When Ag2Cu3AuI8 (space group C2) is calculated with OFR2 (remark: doubtful: it includes the strain energy of another functional's geometry), the mixing energy relative to AgCu2I4 and AgAu2I4 in the I-4 structure is 1.733 meV/atom.